Calculations on the interface between Sc3In and AlN (10-10) with r²SCAN with HSE06 band edges (remark: this method failed its lab check) yield an Ec − EF at the interface of 2.55 eV and an EF − Ev at the interface of 3.05 eV.